Calculated properties

compound & symmetry & system & method & remark & electron effective mass [m₀] & measured \\
\hline
I4 Pb1 Sn1 & P2/m & - & DFT (LDA) & - & 0.30 & - \\
B3 AlAs & - & under biaxial strain of +1% in the (001) plane, other dimensions fixed & DFT-PBE & doubtful: the result may have an error that comes from the set-up or the analysis & 0.35 & unstrained AlAs (F-43m): electron mass 0.71 m_e (density-of-states, X minimum) \\
S3 Se3 Sn2 Ti1 & - & 2D sheet & MS2 & - & 0.40 & - \\
6H-ZnSe & - & +1.5% [1$\bar{1}$00] uniaxial strain & DFT-PBEsol & - & 0.09 & unstrained ZnSe (F-43m): electron mass 0.16 m_e (zone-centre band edge, estimated for 0 K) \\
N2 S1 Zr2 & P$\bar{3}$m1 & -1.2% (11$\bar{2}$0) biaxial strain & DFT-PBEsol & - & 0.43 & - \\
O9 Pb3 Ti1 Zr2 & Pm & - & optB86b-vdW & - & 0.34 & - \\
Li8 O6 Sn1 & R$\bar{3}$ & +1% (10$\bar{1}$0) biaxial strain & DFT-PBEsol & - & 0.59 & - \\
O2 Zr1 & P4$_2$/nmc & -3% (100) biaxial strain & DFT-PBE & - & 0.77 & - \\
ScAlN2 & R-3m & +1% biaxial strain in the (11-20) plane & vdW-DF-cx & doubtful & 0.37 & - \\
tetragonal RbTaO$_3$ & - & - & DFT (LDA) & - & 0.39 & - \\
Hf1 O6 Sr2 Zr1 & P4/m & keeping the Sr$_2$HfTiO$_6$ lattice & DFT (r2SCAN) & - & 0.50 & - \\
La1 O3 Sc1 & P3m1 & under 3 GPa & DFT (r2SCAN) & - & 1.04 & - \\
C1 Ge7 Si8 & C2 & - & GLLB-SC & doubtful & 0.28 & - \\
Al1 O6 Pb2 Ta1 & Fm$\bar{3}$m & - & DFT-PBE & - & 0.28 & - \\
Al1 In1 N2 & Cm & keeping the InGaN$_2$ lattice & DFT-PBE & - & 0.13 & - \\
Al1 O6 Sr2 V1 & Fm$\bar{3}$m & - & TPSS & - & 1.23 & - \\
B1 Ga1 N4 Sc2 & Pm & keeping the GaAl$_2$BN$_4$ lattice & DFT (LDA) & - & 0.63 & - \\
ZrPtSn & F-43m & - & DFT (r2SCAN) & - & 0.84 & - \\
Sr2MgWO6 & I4/m & - & DFT (r2SCAN) & - & 1.22 & - \\
cubic double perovskite Sr$_2$NiWO$_6$ & - & -1.6% (111) biaxial strain & DFT-PBEsol & doubtful & 0.65 & - \\
Sn4SSeTe2 & Pm & - & rev-vdW-DF2 & doubtful & 0.22 & - \\
AgHF2 & R-3m & - & DFT-PBE & - & 0.58 & - \\
Cs$_2$AgBiBr$_6$ double perovskite & - & -2.25% strain along the [111] axis, no transverse cell relaxation & GLLB-SC & doubtful & 0.29 & - \\
Ba2 Hf3 O9 Sr1 & P4/mmm & - & DFT-PBE & - & 0.47 & - \\
Mo3 O12 W1 & Pm & -0.5% (001) biaxial strain & DFT-PBE & - & 0.81 & - \\
Hf4 S1 Se7 & Cm & - & rev-vdW-DF2 & doubtful & 0.44 & - \\
Ca1 Cd2 P2 & P$\bar{3}$m1 & under biaxial strain of +2% in the (0001) plane, other dimensions fixed & PBE+D3 & - & 0.10 & - \\
Mo1 O4 W1 & P$\bar{6}$m2 & - & r2SCAN+rVV10 & - & 0.63 & - \\
CdZnS2 & Cm & - & DFT-PBEsol & - & 0.14 & - \\
Ge4 S1 Se2 Te1 & Pm & -2.25% strain along the [010] axis, no transverse cell relaxation & rev-vdW-DF2 & doubtful: the gap is so narrow that the bands may be inverted & 0.27 & - \\
Hf1 O4 Zr1 & P$\bar{4}$m2 & under 3 GPa & DFT (LDA) & - & 0.81 & - \\
Al3 B1 N6 Y2 & Cm & under 4.5 GPa & DFT (r2SCAN) & doubtful & 1.32 & - \\